DFT results

Ta substituting for Y in 2H-YCuO2 in P63/mmc (12.5% Ta) was studied in DFT (PBEsol) (remark: doubtful), where its M_tot per cell equals 0.125 μB and its maximum site-projected spin moment equals 0.114 μB. A neutral vacant silicon site (site 2 of 4) in Y3CaSi8 in No. 115 (48-atom simulation cell, with respect to the elemental phases) was studied in PET-MAD-S 1.6 (machine-learned potential), where its energy of formation equals -0.28 eV. Within r2SCAN+rVV10, lead incorporated on the indium sublattice in InRh2Mn in No. 225 (on 1 of 8 sublattice sites) (remark: not the ground state) is found to have a DOS within ~0.4 eV of EF of 0.443 states/eV per atom, a spin polarization near the Fermi level of 35.83 % and a maximum site-projected spin moment of 4.063 μB. Within B3PW91, In2TeS in No. 8 is found to have a computed band gap of 1.24 eV.